Calculated properties

Compound	Space group	System	Theory	Remark	Result
orthorhombic HfNbVTiO$_8$	Pmmm	-	DFT-PBE	doubtful: it includes the strain energy of another functional's geometry	ΔE$_{mix}$ vs. Pmmm HfNb$_2$TiO$_8$ and Pmmm HfV$_2$TiO$_8$ -39.03 meV/atom
Ge2BiSbTe5	Cm	(010) surface, 6.2 Å film	DFT-PBE	-	IP 4.58 eV